Simulation summary

Task: estimate the PBE+D3 result for ordered Al0.5Ga0.5P in No. 115 (periodic 1/1 multilayer).
Answer: volume per atom 20.8 Å^3/atom

Q: What does MACE-MPA-0 (machine-learned potential) give for KCuMnS2 in No. 119?
A: The volume per atom is 21.7 Å^3/atom.

Q: What does PBE+D3(BJ) give for a 2D form of Sb2Se2Te (double layer, interlayer rotation 180°, Se at the Te top site) (remark: doubtful)?
A: The valence band maximum below the vacuum level is 4.45 eV.

Q: What does mBJ give for Fe2TeSeS2 in No. 6 (periodic 1/1 multilayer)?
A: The direction-averaged hole mass m_h (harmonic mean) is 0.642 m_e.

Q: What does PET-OMat-S (machine-learned potential) give for Nb4AlGaC2 in No. 187 (periodic 1/1 multilayer)?
A: The E_form is -0.54 eV/atom.

Q: What does revTPSS give for Ta2MoCo in No. 225?
A: The density of states within about 0.4 eV of the Fermi energy is 0.625 states/eV per atom, the electron spin polarization in an energy window around E_F is 40.15 % and the maximum site-projected spin moment is 1.087 μB.

Task: estimate the MACE-MPA-0 (machine-learned potential) result for CoNiSSe in P-6m2 (2 + 2 superlattice).
Answer: volume per atom 14.1 Å^3/atom

Task: estimate the DFT (LDA) result for W2S3Se in P3m1.
Answer: calculated band gap 0.78 eV

Q: What does DFT-r2SCAN give for AlGaP2O8 in No. 5 (periodic 2/2 multilayer)?
A: The direction-averaged hole mass m_h (harmonic mean) is 3.008 m_e.

Task: estimate the rVV10 result for a sheet of SnSb2Te4 (two layers, parallel, Te over Te).
Answer: interlayer binding energy E_b of the two sheets 0.249 J m-2

Q: What does DFT-r2SCAN give for a sheet of CdCl2?
A: The valence band maximum below the vacuum level is 8.35 eV.

Task: estimate the PBE+D3(BJ) result for a 2D form of ZrSSe.
Answer: valence band maximum below the vacuum level 5.79 eV

Q: What does DFT (LDA) give for a 2D form of PtSeTe (bilayer, one layer rotated by 180°, Te directly above Te)?
A: The interlayer binding energy E_b of the two sheets is 0.343 J m-2.

Q: What does DFT (LDA) give for Cr in Im-3m?
A: The density of states within about 0.4 eV of the Fermi energy is 0.737 states/eV per atom, the direction-averaged Drude plasma frequency is 7.738 eV and the mean ρ_0 × λ over crystal directions is 5.337 10⁻¹⁶ Ω m².

Q: What does DFT (LDA) give for AlGaNP in Pc (2 + 2 superlattice)?
A: The density of states within about 0.4 eV of the Fermi energy is 0.075 states/eV per atom.

Task: estimate the PW91 result for tin antimonide in No. 191 (periodic 3/3 multilayer).
Answer: density of states within about 0.4 eV of the Fermi energy 0.542 states/eV per atom